Crystal  Space group  Theory  Result
FeSb2Zr6  P-62m  r2SCAN  magnetization M 0.00 μB per atom
Cu2MgS4Si  Pmn21  r2SCAN  ΔEf -0.85 eV atom⁻¹